Simulation summary

Mg-Mn-Ga compound Mg6MnGa2, film, in (10-10) orientation,, ~14 Å thick, indexed on the ordered crystal's axes, outermost Ga replaced by Sn; HSE12s; total magnetic moment per atom: 0.5 μB/atom
niobium vanadium selenide (Nb2VSe4) (C2/m), (010)-oriented surface, 6.9 Å thick; r2SCAN (remark: not the ground state); total magnetic moment per atom: 0.4 μB/atom